| Crystal | Symmetry | Functional | Volume [Å³/atom] |
|---|---|---|---|
| Sc₂NiSi | P2₁/m | r²SCAN | 17.5 |
| LaS₃ | Cmcm | rev-vdW-DF2 | 22.0 |
| MgNiIn₄ | Cmcm | r²SCAN+rVV10 | 21.2 |
| Sc₂SnO₅ | Cmc2₁ | r²SCAN | 13.3 |